TASK run on BeHg5Te6 (P3m1) (remark: doubtful: the gap is so narrow that the bands may be inverted) finished: harmonic mean of the directional hole effective masses = 0.068 m₀
hybrid DFT (HSE06) run on Mn3Co3Ni2 (Immm), +3% biaxial strain in the (100) plane finished: magnetization M = 2.1 μ_B/atom
HSE06+D3 run on GeH3Cl (Cmc21) finished: calculated minimum direct band gap = 6.283 eV
hybrid DFT (HSE06) run on Pd2Te3 (R-3m) (remark: doubtful: it includes the strain energy of another functional's geometry) finished: heat of formation = -0.4 eV/atom